{"formula": "Cs2MgH4", "sg": "I4/mmm", "case": "+1.2% biaxial strain parallel to (100)", "xc": "HSE", "calculated electronic band gap [eV]": 3.94}